First-principles data

Q: What does HSE03 give for ScCu3In2O6 in C2/m?
A: The calculated E_g^dir is 2.187 eV.

Q: What does GLLB-SC give for a sheet of Al2SeS?
A: The calculated E_g^dir is 4.251 eV.